Calculated properties

| formula | symmetry | functional | Pr d partial DOS at EF [per eV per Pr atom] |
|---|---|---|---|
| orthorhombic PrCuGa intermetallic | Imm2, orthorhombic | r2SCAN | 0.98 |